Simulation summary

the reaction CH2C(CH)CH2* → CH2C(C)CH2* + H* on Mo(111) by RPBE//rev-vdW-DF2 (remark: not checked against measurements) -> ΔE_rxn (species adsorbed separately) -0.40 eV
clean Pt(111), reaction MoOF4 → MoF4* + O*, 1.07 nm² cell by RPBE//r2SCAN+rVV10 (remark: not checked against measurements; its electronic state is in doubt) -> ΔEr for forming the adsorbed products from the non-interacting reactants 1.66 eV
elementary step Ru(CH2CHCHCH2)* + * → Ru* + CH2CHCHCH2* on Ru(10-15) by optB88-vdW//rev-vdW-DF2 (remark: this method puts whole depositions too far uphill) -> ΔE_rxn (species adsorbed separately) -0.16 eV
elementary step CCHCHCHC* + O* → CCHCHCC* + OH* on Ir(211) by optB88-vdW//rev-vdW-DF2 (remark: not checked against measurements) -> ΔE_rxn (species adsorbed separately) 0.36 eV
bond scission in Si2H6* yielding SiH3SiH2* + H* on hexagonal MoSi2(10-11) terminated by Si atoms by RPBE//rev-vdW-DF2 (remark: not checked against measurements; a bond is so stretched that an adsorbate may be little more than its pieces) -> ΔE_rxn (species adsorbed separately) -0.65 eV
the reaction SiClOCH(CH2N(CH3)2)(CH3)* → SiOCH(CH2N(CH3)2)(CH3)* + Cl* on Ni/Si-terminated NiSi(010) (axes b < a < c) by optB88-vdW//rev-vdW-DF2 (remark: not checked against measurements) -> ΔE_rxn (species adsorbed separately) -0.11 eV
a-TiO2 (4.1 OH/nm²), reaction O-[C6H11]* + Ru(EtCp)2 → O-Ru(EtCp)* + [C6H11]EtCp (Ru(EtCp)2 = bis(ethylcyclopentadienyl)ruthenium) at a full inhibitor layer of 3-hexyne (bound by hexyne + H* → C6H11*; 2.7 per nm²), less one molecule per cell,, 1.46 nm² cell by r2SCAN+rVV10 (remark: not checked against measurements; one patch of a glass that a learned potential made) -> ΔEr for forming the adsorbed products from the non-interacting reactants 0.41 eV, ΔE, separated reactants → separated products 1.81 eV
clean W(110), reaction HfCl4 → HfCl3* + Cl* at a full inhibitor layer of ethanol (bound by EtOH → C2H5O* + ½ H2; 6.7 per nm²), 1.48 nm² cell by rev-vdW-DF2//r2SCAN+rVV10 (remark: not checked against measurements; a product has no bond to the surface, and might desorb; includes a rearrangement of the surface; the inhibitors move aside, over an unknown barrier) -> ΔEr for forming the adsorbed products from the non-interacting reactants -1.12 eV